First-principles data

Q: What does r²SCAN ΔSCF on r²SCAN+rVV10 geometries give for a surface Al atom (bonded to 3 O, and to Cl of the adsorbate; 1.7 Å below the adsorbate-free surface's top heavy atom) beside reacted SiH2Cl2 (split into ClH3OSi (with OH from the slab, with no bond to the surface) and Cl (on Al)) on (0001) face of alpha-phase Al2O3, hydroxylated to 5.1 terminally bound and 5.1 bridge-bonded OH per nm² (coverage 0.73 × 10¹⁴ cm⁻²) (remark: its lab check passed, but had no case like this; its calibration, in a metal, may not carry over; other products may be lower)?
A: The BE(Al 2p3/2) relative to E_vac of the surface prior to adsorption (single-line experimental calibration) is 79.86 eV.

Q: What does r²SCAN give for tin on the gallium site with added fluorine near the interface of a-HfO2 on a-InGaZnO4 (depth in a-InGaZnO4 = 6.2 Å, relative to interface 1) (remark: one site in one model; shallow levels aren't counted)?
A: The most stable charge state over the full EF range of the a-InGaZnO4 bandgap is 0.00 e.

Task: estimate the optB88-vdW//rev-vdW-DF2 result for the reaction SiHI2* → SiI2* + H* on Sc/Si-terminated ScSi(010) (axes c < a < b) (remark: the same calculation in rev-vdW-DF2 missed its lab check; only an estimate, as no saddle converged; a reactant or product has no intact minimum; further bonds break past the saddle).
Answer: energy barrier for the surface reaction from the adsorbed initial state 0.34 eV

Task: estimate the r²SCAN result for W diffusion along the Σ9 (221)[1-10] symmetric tilt grain boundary in bcc Mo (remark: this method missed its lab check).
Answer: segregation energy relative to the most stable site in bulk Mo (negative = favourable) 0.01 eV